- bare TiN(100) slab, reaction [C2H5S]* + MoCl5 → Cl* + [C2H5S]MoCl4* at a full inhibitor layer of diethyl disulfide (bound by Et2S2 → 2 C2H5S*; 2.8 per nm²), 1.78 nm² supercell, gas pressure 10 Pa: transition-state theory on r2SCAN+rVV10 (remark: not checked against measurements; from a constrained structure, not a true saddle; its electronic state is in doubt; the adsorbed precursor is ionized, so this holds only at about one per cell; the top may be a constrained point on the way into the layer; with estimated vibrations) log10 of the prefactor of the reaction from the adsorbed state in s⁻¹ (400 °C) 11.2, log10 of the rate constant of the reaction from the adsorbed state in s⁻¹ (400 °C) 7.5
- Mo(110) (clean surface), reaction MoCl5 → MoCl4* + Cl* at a full inhibitor layer of FC6H4NH2 (bound by FC6H4NH2 → C6H5NF* + ½ H2; 2.6 per nm²), less one molecule per cell,, 1.54 nm² supercell, gas pressure 10 Pa: transition-state theory on r2SCAN+rVV10 (remark: not checked against measurements; its electronic state is in doubt; with estimated vibrations) log10 of the prefactor of the reaction from the adsorbed state in s⁻¹ (400 °C) 13.2, log10 of the rate constant of the reaction from the adsorbed state in s⁻¹ (400 °C) 11.8
- bare Co(0001), reaction [C4H10O3P]* + HfCl4 → Cl* + [C4H10O3P]HfCl3* at a full inhibitor layer of butylphosphonic acid (bound by BuPO3H2 → PC4H10O3* + ½ H2; 5.4 per nm²), 1.47 nm² cell, gas at 10 Pa: transition-state theory on r2SCAN+rVV10 (remark: not checked against measurements; a higher saddle may lie on the way; from a constrained structure, not a true saddle; the top is only an upper limit; the top may be a constrained point on the way into the layer; with estimated vibrations) log10 of the prefactor of the reaction from the adsorbed state in s⁻¹ (250 °C) 12.1
- amorphous SiO2 with 4.1 OH per 100 Å² of surface, reaction O-[C5H10F3Si]* + HfCl4 → O-HfCl3* + [C5H10F3Si]Cl at a full inhibitor layer of (dimethylamino)dimethyl(3,3,3-trifluoropropyl)silane (bound by SiMe2(C2H4CF3)(NMe2) + H* → SiC5H10F3* + C2H7N; 2.1 per nm²), less one molecule per cell,, 1.45 nm² supercell, gas pressure 10 Pa: transition-state theory on r2SCAN+rVV10 (remark: not checked against measurements; one patch of a glass that a learned potential made; the slab has a lower form; with estimated vibrations) log10 of the prefactor of the reaction from the adsorbed state in s⁻¹ (250 °C) 13.1, log10 of the rate constant of the reaction from the adsorbed state in s⁻¹ (250 °C) 0.1
- W(110) (clean surface), reaction [C5H7O2]* + Hf(MeCp)2Me2 → Me* + [C5H7O2]Hf(MeCp)2Me* (Hf(MeCp)2Me2 = dimethylbis(methylcyclopentadienyl)hafnium) at a full inhibitor layer of acetylacetone (enol) (bound by Hacac → C5H7O2* + ½ H2; 2.7 per nm²), 1.48 nm² supercell, gas pressure 10 Pa: transition-state theory on r2SCAN+rVV10 (remark: not checked against measurements; a higher saddle may lie on the way; an unconfirmed saddle; with estimated vibrations) log10 of the prefactor of the reaction from the adsorbed state in s⁻¹ (250 °C) 11.3, log10 of the rate constant of the reaction from the adsorbed state in s⁻¹ (250 °C) -10.3
- bare Cu(111), reaction RuO4 → RuO3* + O* at a full inhibitor layer of butyltrihydroxysilane (bound by Si(nBu)(OH)3 → SiC4H11O3* + ½ H2; 5.4 per nm²), 1.48 nm² cell, gas at 10 Pa: transition-state theory on r2SCAN+rVV10 (remark: not checked against measurements; a higher saddle may lie on the way; from a constrained structure, not a true saddle; the inhibitors move aside, over an unknown barrier; the reference layer relaxed to a lower form; with estimated vibrations) log10 of the prefactor of the reaction from the adsorbed state in s⁻¹ (250 °C) 11.6, log10 of the rate constant of the reaction from the adsorbed state in s⁻¹ (250 °C) -6.0
- bare Ru(0001), reaction [C2H4S2]H* + Hf(NMe2)4 → [C2H4S2]Hf(NMe2)3* + HNMe2 (Hf(NMe2)4 = tetrakis(dimethylamido)hafnium) at a full inhibitor layer of 1,2-ethanedithiol (bound by ethanedithiol → C2H5S2* + ½ H2; 3.2 per nm²), 1.57 nm² cell, gas at 10 Pa: transition-state theory on r2SCAN+rVV10 (remark: not checked against measurements; with estimated vibrations) log10 of the prefactor of the reaction from the adsorbed state in s⁻¹ (250 °C) 8.6
- disordered RuO2 adlayer on Ru(0001) with surface OH coverage of 3.8 per nm² (model of native RuOx on Ru), reaction [C4H9S]* + Ru(tmm)(CO)3 → [C4H9S]Ru(tmm)(CO)2* + CO (Ru(tmm)(CO)3 = tricarbonyl(trimethylenemethane)ruthenium) at a full inhibitor layer of butanethiol (bound by BuSH + OH* → C4H9S* + H2O; 3.8 per nm²), 1.57 nm² supercell, gas pressure 10 Pa: transition-state theory on r2SCAN+rVV10 (remark: not checked against measurements; one patch of a glass that a learned potential made; with estimated vibrations) log10 of the prefactor of the reaction from the adsorbed state in s⁻¹ (250 °C) 12.8
- bare cubic TaN(100), distorted, reaction [C4H9O3P]H* + MoCl5 → [C4H9O3P]MoCl4* + HCl at a full inhibitor layer of butylphosphonic acid (bound by BuPO3H2 → PC4H10O3* + ½ H2; 5.2 per nm²), less one molecule per cell,, 1.54 nm² supercell, gas pressure 10 Pa: transition-state theory on r2SCAN+rVV10 (remark: not checked against measurements; a structure isn't fully relaxed; an upper limit; each molecule is taken to wait as the bound ion; from a constrained structure, not a true saddle; the adsorbed precursor is ionized, so this holds only at about one per cell; the ideal slab's distortion is peculiar to this cell; the reference layer relaxed to a lower form; the true top may be higher; with estimated vibrations) log10 of the prefactor of the reaction from the adsorbed state in s⁻¹ (400 °C) 10.4, log10 of the rate constant of the reaction from the adsorbed state in s⁻¹ (400 °C) -7.3
- O-Mo(PhEt)(PhEt·H)*-modified a-Ta2O5 (4.7 OH per square nanometre), the chemisorbed product of O-H* + Mo(PhEt)2 → O-Mo(PhEt)(PhEt·H)*, reaction Mo(PhEt)(PhEt·H)* + H2 → MoH(PhEt)(PhEt·H)* + H* (with that H on an atom that held the fragment), 1.27 nm² supercell, gas pressure 10 Pa: transition-state theory on r2SCAN+rVV10 (remark: not checked against measurements; a higher saddle may lie on the way; a lower path may exist; includes a rearrangement of the surface; one patch of a glass that a learned potential made; the adsorbed and transition states count from slightly different forms of the surface; the precursor's own reaction is doubtful; the reference surface isn't in its lowest form; the slab has a lower form; the surface rearranged as it relaxed; with estimated vibrations) log10 of the prefactor of the reaction from the adsorbed state in s⁻¹ (250 °C) 13.3, log10 of the rate constant of the reaction from the adsorbed state in s⁻¹ (250 °C) 1.4
- a-HfO2 with 6.7 F/nm², reaction MoCl5 → MoCl4* + Cl* at a full inhibitor layer of butanethiol (bound by BuSH + F* → C4H9S* + HF; 4.2 per nm²), less one molecule per cell,, 1.19 nm² supercell, gas pressure 10 Pa: transition-state theory on r2SCAN+rVV10 (remark: not checked against measurements; one patch of a glass that a learned potential made; the slab has a lower form; with estimated vibrations) log10 of the prefactor of the reaction from the adsorbed state in s⁻¹ (400 °C) 13.2, log10 of the rate constant of the reaction from the adsorbed state in s⁻¹ (400 °C) 3.6
- amorphous Al2O3 with 7.2 OH per 100 Å² of surface, reaction O-[C4H12NSi]* + WF6 → O-WF5* + [C4H12NSi]F at a full inhibitor layer of bis(dimethylamino)dimethylsilane (bound by SiMe2(NMe2)2 + H* → SiC4H12N* + C2H7N; 1.8 per nm²), 1.11 nm² supercell, gas pressure 10 Pa: transition-state theory on r2SCAN+rVV10 (remark: not checked against measurements; an unconfirmed saddle; one patch of a glass that a learned potential made; the slab has a lower form; with estimated vibrations) log10 of the prefactor of the reaction from the adsorbed state in s⁻¹ (400 °C) 10.6, log10 of the rate constant of the reaction from the adsorbed state in s⁻¹ (400 °C) 2.0